Computed values

Formula & Space group & Case & Functional & Remark & Result \\
\hline
NbMo & Pm-3m & (110) face, 6.8 Å film & PBEsol & - & near-Fermi-level density of states (DOS, window half-width ≈ 0.2 eV) 1.168 states/eV per atom \\
AgAl & I41/amd & (001) face, 6.3 Å film & WC & doubtful & near-Fermi-level density of states (DOS, window half-width ≈ 0.2 eV) 0.434 states/eV per atom \\
tungsten carbide (WC) & Cmcm & (001) face, 7.4 Å film & PBEsol & - & near-Fermi-level density of states (DOS, window half-width ≈ 0.2 eV) 0.565 states/eV per atom \\
Li2ZnSi3 & P3m1 & (11-20) face, 8.1 Å film & PBEsol & - & near-Fermi-level density of states (DOS, window half-width ≈ 0.2 eV) 0.277 states/eV per atom \\
FeCoSi4 & R-3m & (11-20) face, 7.5 Å film & PBEsol & doubtful & near-Fermi-level density of states (DOS, window half-width ≈ 0.2 eV) 0.639 states/eV per atom \\
TiMo & Cmmm & (010) face, 11.7 Å film & PBEsol & - & near-Fermi-level density of states (DOS, window half-width ≈ 0.2 eV) 1.223 states/eV per atom \\
MnRuP2 & P21/m & - & PBE & - & near-Fermi-level density of states (DOS, window half-width ≈ 0.2 eV) 0.556 states/eV per atom \\
NiAuCu2In2 & P3m1 & (11-20) surface, 8.8 Å film & r2SCAN & - & near-Fermi-level density of states (DOS, window half-width ≈ 0.2 eV) 0.387 states/eV per atom \\
TiSnTe4 & Imma & (110) face, 11.4 Å film & PBE & - & near-Fermi-level density of states (DOS, window half-width ≈ 0.2 eV) 0.482 states/eV per atom \\
orthorhombic TiPd martensite & - & - & optB86b-vdW & - & near-Fermi-level density of states (DOS, window half-width ≈ 0.2 eV) 1.240 states/eV per atom; Fermi-surface average of vF 2.794 10⁵ m/s \\
HfZrN & Pmn21 & (100) face, 8.2 Å film & r2SCAN+SOC & - & near-Fermi-level density of states (DOS, window half-width ≈ 0.2 eV) 0.707 states/eV per atom \\
LaCu2Si2 & I4/mmm & (100) face, 8.2 Å film & PBE & - & near-Fermi-level density of states (DOS, window half-width ≈ 0.2 eV) 0.461 states/eV per atom \\
AuSe & C2/m & (010) surface, 7.5 Å film & PBEsol & - & near-Fermi-level density of states (DOS, window half-width ≈ 0.2 eV) 0.257 states/eV per atom \\
CsY & - & (10-10) film, about 8 Å thick, with K for the outermost Cs & PBEsol & - & near-Fermi-level density of states (DOS, window half-width ≈ 0.2 eV) 1.669 states/eV per atom \\
VNbC2 & P4/mmm & (110) face, 6.5 Å film & PBEsol & - & near-Fermi-level density of states (DOS, window half-width ≈ 0.2 eV) 0.637 states/eV per atom \\
TlSbPBr & R3m & - & PBE & - & near-Fermi-level density of states (DOS, window half-width ≈ 0.2 eV) 0.092 states/eV per atom \\